Computed values

Compound, Theory, Remark, Result
"CuGaSe2 doped to 10^16 cm⁻³ with magnesium and prepared at a growth temperature of 950 °C, a copper share of 1 and an anion share of 1", our DFT code (r2SCAN), -, acceptor level E_A 0.0408 eV
"cubic GaN, doped with 10^18.76 cm⁻³ Mg and 10^18.7 cm⁻³ Ge, grown at 1400 °C with anion share 1 and 10^0 bar of hydrogen, annealed at 800 °C", VASP (PBEsol with hybrid band edges), "hydrogen from H2 or its compound with the anion, whichever gives it the lower chemical potential", acceptor level E_A 0.127 eV
"lithium-doped Cu2O with a dopant concentration of 10^18 cm⁻³, annealed at 400 °C after growth at 1010 °C, an anion share of 1 and a hydrogen partial pressure of 10^−1 bar", our DFT code (r2SCAN), "hydrogen from H2 or its compound with the anion, whichever gives it the lower chemical potential", acceptor level E_A 0.145 eV; base-10 logarithm of the compensating charge per cubic centimeter 16.87
"ZnO, doped with 10^19.3 cm⁻³ Li, grown at 1300 °C with anion share 1 and 10^0 bar of hydrogen, annealed at 750 °C", VASP (PBEsol with hybrid band edges), "hydrogen from H2 or its compound with the anion, whichever gives it the lower chemical potential", acceptor level E_A 0.400 eV